## Al3Zn2La3 (Cmcm)
r2SCAN results
L*: 81
a* (CIELAB colour): -1
color parameter b*: 0.00
CIELAB chroma C*: 1

## Sn3Ag4Te8 (R-3m)
r2SCAN+rVV10 results
L*: 65
a* (CIELAB colour): 0.00
color parameter b*: -8
CIELAB chroma C*: 8

## CuPt4Pd2 (C2/m)
r2SCAN results
L*: 89
a* (CIELAB colour): 1
color parameter b*: 4
CIELAB chroma C*: 4

## Zn3PtY (Cmcm)
r2SCAN results
L*: 85
a* (CIELAB colour): 0.00
color parameter b*: 19
CIELAB chroma C*: 19

## Mo5Nb (Cmmm)
r2SCAN results
L*: 82
a* (CIELAB colour): 0.00
color parameter b*: 0.00
CIELAB chroma C*: 1

## Au2MgSb (P4/mmm)
r2SCAN results
L*: 82
a* (CIELAB colour): -2
color parameter b*: -5
CIELAB chroma C*: 5

## Sn5La (Immm)
r2SCAN results
L*: 86
a* (CIELAB colour): 2
color parameter b*: 0.00
CIELAB chroma C*: 2

## Ru6Ti5Sb (Immm)
r2SCAN results
L*: 80
a* (CIELAB colour): -1
color parameter b*: -2
CIELAB chroma C*: 3

## AlIn (P21/m)
r2SCAN results
L*: 97
a* (CIELAB colour): 0.00
color parameter b*: -1
CIELAB chroma C*: 1

## GaCoCrV (F-43m)
r2SCAN results
L*: 80
a* (CIELAB colour): -1
color parameter b*: -4
CIELAB chroma C*: 4

## AlGaSr (P4/nmm)
r2SCAN results
L*: 82
a* (CIELAB colour): -5
color parameter b*: 1
CIELAB chroma C*: 5

## La5CO4 (Immm)
r2SCAN results
L*: 62
a* (CIELAB colour): 12
color parameter b*: 21
CIELAB chroma C*: 24

## SrRhC2 (P41)
r2SCAN results
L*: 65
a* (CIELAB colour): -2
color parameter b*: -3
CIELAB chroma C*: 4

## Nb2Hf (I4/mmm)
r2SCAN results
L*: 79
a* (CIELAB colour): 3
color parameter b*: 2
CIELAB chroma C*: 4

## AlPdZr6 (I4/mmm)
r2SCAN results
L*: 82
a* (CIELAB colour): -1
color parameter b*: 8
CIELAB chroma C*: 8

## CuAg2Au8 (C2/m)
r2SCAN results
L*: 85
a* (CIELAB colour): 8
color parameter b*: 20
CIELAB chroma C*: 22

## Ti2RhS4 (C2/m)
r2SCAN results
L*: 70
a* (CIELAB colour): 6
color parameter b*: 8
CIELAB chroma C*: 10

## ZnPd5Sc4 (P4/mmm)
r2SCAN results
L*: 74
a* (CIELAB colour): -3
color parameter b*: 18
CIELAB chroma C*: 19

## Nb4Sn2CN (P-3m1)
r2SCAN results
L*: 77
a* (CIELAB colour): 2
color parameter b*: 4
CIELAB chroma C*: 5

## InZn2IrBa (P4/mmm)
r2SCAN results
L*: 70
a* (CIELAB colour): -1
color parameter b*: -6
CIELAB chroma C*: 6

## AgNiCaGe2 (I-4m2)
r2SCAN results
L*: 68
a* (CIELAB colour): 2
color parameter b*: -10
CIELAB chroma C*: 11

## Al3Ga6Co2Ba (P6/mmm)
r2SCAN results
L*: 82
a* (CIELAB colour): -1
color parameter b*: 1
CIELAB chroma C*: 1

## Ir6RhW5 (Immm)
r2SCAN results
L*: 83
a* (CIELAB colour): -1
color parameter b*: 2
CIELAB chroma C*: 2

## AlCoPt2 (I4/mmm)
r2SCAN results
L*: 80
a* (CIELAB colour): -1
color parameter b*: 2
CIELAB chroma C*: 2

## IrFeP (F-43m)
r2SCAN results
L*: 81
a* (CIELAB colour): 2
color parameter b*: -1
CIELAB chroma C*: 2

## Sc4NiGa12 (Im-3m)
r2SCAN results
L*: 83
a* (CIELAB colour): -1
color parameter b*: 0.00
CIELAB chroma C*: 1

## Al2PtNi (P4/mmm)
r2SCAN results
L*: 76
a* (CIELAB colour): -4
color parameter b*: 6
CIELAB chroma C*: 7

## RuTi3Zr2 (R-3m)
r2SCAN results
L*: 81
a* (CIELAB colour): -4
color parameter b*: 1
CIELAB chroma C*: 4

## TbAsS (Pnma)
r2SCAN results
L*: 73
a* (CIELAB colour): 1
color parameter b*: 10
CIELAB chroma C*: 10

## Ag4Mg2YLa (R-3m)
r2SCAN results
L*: 79
a* (CIELAB colour): 2
color parameter b*: 7
CIELAB chroma C*: 8

## Pd5BaSi3 (Cmcm)
r2SCAN results
L*: 78
a* (CIELAB colour): -1
color parameter b*: 7
CIELAB chroma C*: 7

## Ga6ScY (P-6m2)
r2SCAN results
L*: 85
a* (CIELAB colour): -2
color parameter b*: 2
CIELAB chroma C*: 3